When the (010) facet of ScZr2Bi (Cmcm, No. 63) (10.4 Å film) is calculated with DFT-PBEsol, the electronic density of states near the Fermi level (within about 0.2 eV) is 1.227 states/eV per atom.
When the (111) surface of Nb (Fd-3m) (15.4 Å film) is calculated with vdW-DF2 (remark: doubtful), the electronic density of states near the Fermi level (within about 0.2 eV) is 1.004 states/eV per atom.